Simulation summary

crystal & symmetry & case & method & remark & result \\
\hline
Al2Ga2N3P & #25 & - & LDA & - & min. optical phonon freq. at Γ (imag. as negative) 114.7 cm-1 \\
Mo4Se7Te & Pm & - & GFN1-xTB (tight binding) & doubtful: it relaxed to a cell whose proportions differ from the given one's by over 8% & min. optical phonon freq. at Γ (imag. as negative) 26.07 cm-1 \\
SeTeZn2 & #115 & +2% uniaxial strain along [110] & PBE & - & min. optical phonon freq. at Γ (imag. as negative) 52.85 cm-1 \\
WReS6 & P4/m & - & MACE-MPA-0 (machine-learned potential) & - & min. optical phonon freq. at Γ (imag. as negative) -110.0 cm-1 \\
C3Si5 & #215 & - & non-SCC DFTB (tight binding) & - & min. optical phonon freq. at Γ (imag. as negative) 182.6 cm-1 \\
RuSiV & #216 & - & PET-OMat-S (machine-learned potential) & - & min. optical phonon freq. at Γ (imag. as negative) 177.2 cm-1 \\
quartz (silica) & #154 & - & PET-MAD-S 1.6 (machine-learned potential) & - & min. optical phonon freq. at Γ (imag. as negative) 127.5 cm-1 \\
GaIn2P3 & #44 & on the lattice of In2GaAs3 & SevenNet-0 (machine-learned potential) & - & min. optical phonon freq. at Γ (imag. as negative) 74.00 cm-1 \\
AsIn2P & #115 & +2% biaxial strain in the (110) plane & PBE & - & min. optical phonon freq. at Γ (imag. as negative) 56.90 cm-1 \\
zirconium nitride & #194 & +1% uniaxial strain along [0001] & SevenNet-l3i5 (machine-learned potential) & - & min. optical phonon freq. at Γ (imag. as negative) 165.9 cm-1 \\
AlSbSe2Te & #160 & - & PBE+D3(BJ) & - & min. optical phonon freq. at Γ (imag. as negative) 50.13 cm-1 \\
Bi2NbTa & #44 & - & LDA & - & min. optical phonon freq. at Γ (imag. as negative) 83.36 cm-1 \\
Rb2Ni3S4 & Fmmm & -1.5% uniaxial strain along [010] & PBEsol & - & min. optical phonon freq. at Γ (imag. as negative) 69.59 cm-1 \\
CrO6W & #123 & - & PET-OMat-S (machine-learned potential) & - & min. optical phonon freq. at Γ (imag. as negative) -276.7 cm-1 \\
AlCSiTa & #160 & - & PET-OMAD-S (machine-learned potential) & - & min. optical phonon freq. at Γ (imag. as negative) 157.9 cm-1 \\
Bi4S3Te3 & #160 & - & PBE+D3(BJ) & - & min. optical phonon freq. at Γ (imag. as negative) 19.49 cm-1 \\
platinum disulfide & - & sheet, +2.4% biaxial strain in its plane & GFN1-xTB (tight binding) & - & min. optical phonon freq. at Γ (imag. as negative) 252.4 cm-1 \\
TiSi & Cmmm & +1.5% biaxial strain in the (001) plane & PBE & - & min. optical phonon freq. at Γ (imag. as negative) 119.7 cm-1 \\
PdPtSe2 & #164 & - & PBE & - & min. optical phonon freq. at Γ (imag. as negative) 54.94 cm-1 \\
BST50 & #99 & -1.2% uniaxial strain along [100] & rigid-ion Morse (force field) & - & min. optical phonon freq. at Γ (imag. as negative) 117.6 cm-1 \\
Ge3Sn3N8 & Pm & - & PET-OMat-S (machine-learned potential) & - & min. optical phonon freq. at Γ (imag. as negative) -67.93 cm-1 \\
copper(II) bromide & #164 & - & rev-vdW-DF2 & - & min. optical phonon freq. at Γ (imag. as negative) 48.54 cm-1 \\
Pb3SeSnTe3 & #123 & - & PBE & - & min. optical phonon freq. at Γ (imag. as negative) -41.15 cm-1 \\
As2CoMnNa2 & #115 & - & MACE-MPA-0 (machine-learned potential) & - & min. optical phonon freq. at Γ (imag. as negative) 85.55 cm-1 \\
tetragonal silicon disulfide & #122 & -3% uniaxial strain along [100] & PBEsol & - & min. optical phonon freq. at Γ (imag. as negative) 114.9 cm-1 \\
AsGa4P3 & #38 & - & r2SCAN & - & min. optical phonon freq. at Γ (imag. as negative) 72.79 cm-1; one-third of the trace of the high-frequency dielectric tensor 9.817; long-wavelength refractive index n_∞ averaged over polarisation directions 3.133 \\
HgTe & F-43m & +2.4% uniaxial strain along [001] & PBE+D3(BJ) & - & min. optical phonon freq. at Γ (imag. as negative) 107.2 cm-1 \\
antimony trisulfide & - & sheet & PBEsol & - & min. optical phonon freq. at Γ (imag. as negative) 55.45 cm-1 \\
A7 antimony & - & -1% biaxial strain in the (0001) plane & LDA & - & min. optical phonon freq. at Γ (imag. as negative) 107.7 cm-1 \\
Al3Cu3Rh2 & #187 & - & SevenNet-l3i5 (machine-learned potential) & - & min. optical phonon freq. at Γ (imag. as negative) -52.92 cm-1 \\
AlLa2O6Sc & #123 & - & CHGNet 0.3.0 (machine-learned potential) & - & min. optical phonon freq. at Γ (imag. as negative) -156.7 cm-1 \\
PbFBr & P4/nmm & - & PBE & - & min. optical phonon freq. at Γ (imag. as negative) -61.27 cm-1; one-third of the trace of the high-frequency dielectric tensor 4.720; long-wavelength refractive index n_∞ averaged over polarisation directions 2.173 \\